Y6Mg23Co (Fm-3m) by DFT (r2SCAN) → magnetization 0.022 T, P(E_F) -10 %